{"compound": "clean Co(0001)", "system": "F atom (bonded to 3 Co of the surface; one of 3 alike) of reacted NF3 (split into N (on Co) and 3 × F (on Co)), at a coverage of 1.19/nm²", "method": "PBEsol ΔSCF on r2SCAN+rVV10 geometries", "remark": "its lab check passed, but had no case like this; other products may be lower", "F 1s XPS peak position on a Fermi-referenced binding-energy scale calibrated with one measured line [eV]": 683.82}
{"compound": "bare monoclinic HfO2(-111)", "system": "F atom (bonded to Hf of the surface) of reacted hexafluorobutadiene (split into C4F5 (on Hf and O) and F (on Hf)), coverage 0.76 per nm²", "method": "r2SCAN ΔSCF on r2SCAN+rVV10 geometries", "remark": "its lab check passed, but had no case like this; other products may be lower", "EB(F 1s) (adsorbate-free surface E_vac = 0, calibrated to one experimental line) [eV]": 688.75}
{"compound": "clean NiSi(010) slab (Miller indices referred to the Pnma cell with b shortest)", "system": "F atom (bonded to C; one of 6 alike) of intact adsorbed hexafluorobutadiene, at a coverage of 0.89/nm²", "method": "r2SCAN ΔSCF on r2SCAN+rVV10 geometries", "remark": "its lab check passed, but had no case like this; the thin slab distorts; the surface is metastable, as it has a lower form; at best metastable, as a reacted form is lower", "F 1s XPS peak position on a Fermi-referenced binding-energy scale calibrated with one measured line [eV]": 686.17}
{"compound": "hydroxylated α-Al₂O₃(0001) termination with 15.3 μ-OH/nm²", "system": "F atom (bonded to 2 Al of the surface) of reacted SnF4 (split into F3HOSn (with OH from the slab, on O) and F (on Al)), at a coverage of 0.73/nm²", "method": "r2SCAN ΔSCF on r2SCAN+rVV10 geometries", "remark": "its lab check passed, but had no case like this; other products may be lower", "EB(F 1s) (adsorbate-free surface E_vac = 0, calibrated to one experimental line) [eV]": 689.49}
{"compound": "dehydrated amorphous SiO₂ with strained, exposed Si sites and 1.4 free OH/nm²", "system": "F atom (in FN; bonded to N; accepting an H bond from O) of reacted NF3 (split into FNO (with O from the slab, with no bond to the surface) and 2 × F (on Si)), at a coverage of 0.69/nm²", "method": "HSE06 ΔSCF on r2SCAN+rVV10 geometries", "remark": "its lab check passed, but had no case like this; one small patch, and a learned potential made the glass; the surface is metastable, as it has a lower form; other products may be lower; less sure, as electrons probably drifted into a level that the hole pulls down", "EB(F 1s) (adsorbate-free surface E_vac = 0, calibrated to one experimental line) [eV]": 690.25}
{"compound": "bare RuAl(110)", "system": "F atom (bonded to Al and Ru of the surface; one of 2 alike) of reacted SF6 (split into F3S (on Ru), 2 × F (on Al and Ru) and F (on Al)), coverage 1.00 per nm²", "method": "r2SCAN ΔSCF on r2SCAN+rVV10 geometries", "remark": "its lab check passed, but had no case like this; other products may be lower", "F 1s XPS peak position on a Fermi-referenced binding-energy scale calibrated with one measured line [eV]": 683.95}
{"compound": "NH₂- and NH-covered beta-phase Si₃N₄(0001) (6.0 and 6.0 per nm², respectively)", "system": "F atom (bonded to W; one of 6 alike) of intact adsorbed WF6, at a coverage of 0.67/nm²", "method": "r2SCAN ΔSCF on r2SCAN+rVV10 geometries", "remark": "its lab check passed, but had no case like this; less sure, as electrons probably drifted into a level that the hole pulls down", "EB(F 1s) (adsorbate-free surface E_vac = 0, calibrated to one experimental line) [eV]": 689.64}
{"compound": "SiO₂/Si(001) stack (structure 3)", "system": "added F atom (bonded to 1 Si at 1.61 Å; 0.5 Å into the amorphous SiO2 from the interface) at a Si dangling bond (backed by three Si, a model of the Pb1 centre) with added F (charge 0; 0.2 Å into the Si from the interface) in a stack", "method": "r2SCAN ΔSCF on HSE06 geometries", "remark": "atoms' shifts narrowly missed their lab check; one small model of the interface", "F 1s BE (vs. Si VBM, calibrated to one measured peak) [eV]": 685.15}
{"compound": "AlN(0001) with three NH₂ and one NH₃ per four outermost Al atoms, one on each", "system": "F atom (bonded to B; accepting 2 H bonds from N; one of 3 alike) of intact adsorbed BF3, at a coverage of 1.00/nm²", "method": "r2SCAN ΔSCF on r2SCAN+rVV10 geometries", "remark": "its lab check passed, but had no case like this; the slab has an unscreened polarization field; the slab's own field lowers the top's lines by roughly 0.55 eV against the substrate's", "EB(F 1s) (adsorbate-free surface E_vac = 0, calibrated to one experimental line) [eV]": 689.82}
{"compound": "bare cubic TaN(100), distorted", "system": "F atom (bonded to Ta of the surface; one of 2 alike) of reacted CF4 (split into CF2 (on Ta) and 2 × F (on Ta)), coverage 0.65 per nm²", "method": "PBEsol ΔSCF on r2SCAN+rVV10 geometries", "remark": "its lab check passed, but had no case like this; the thin slab distorts; the surface is metastable, as it has a lower form; the slab is probably too thin, so it may be 0.4 eV off; other products may be lower", "F 1s XPS peak position on a Fermi-referenced binding-energy scale calibrated with one measured line [eV]": 684.27}
{"compound": "clean Rh(111)", "system": "F atom (bonded to C) of intact adsorbed CF, at a coverage of 1.01/nm²", "method": "RPBE ΔSCF on r2SCAN+rVV10 geometries", "remark": "its lab check passed, but had no case like this", "F 1s XPS peak position on a Fermi-referenced binding-energy scale calibrated with one measured line [eV]": 685.80}
{"compound": "amorphous InGaZnO4 with 6.9 OH per nm²", "system": "F atom (bonded to W, and to In of the surface; one of 2 alike) of intact adsorbed WF6, coverage 0.86 per nm²", "method": "PBEsol ΔSCF on r2SCAN+rVV10 geometries", "remark": "its lab check passed, but had no case like this; one small patch, and a learned potential made the glass; the surface is metastable, as it has a lower form; a bond of the surface opens", "EB(F 1s) (adsorbate-free surface E_vac = 0, calibrated to one experimental line) [eV]": 689.68}